Computed values

Task: estimate the r2SCAN+D4 result for monoclinic AsSe2 [C2/m].
Answer: theoretical direct band gap 1.243 eV